r²SCAN+rVV10//rev-vdW-DF2 gives the elementary step N₂H₄* ⟶ NH₂NH* + H* on a Ru(101̄5) surface precovered with trimethylenemethane, C(CH2)3, at 2.2 nm⁻² (1.35 nm² cell, tmm: trimethylenemethane) (remark: the same calculation in rev-vdW-DF2 missed its lab check on clean surfaces' barriers; the layer has a lower arrangement that the search missed; counts from the reactant's rearranged layer; the search may have missed a lower arrangement of the layer) a TS energy shift, covered minus clean surface, gas-referenced of 0.18 eV.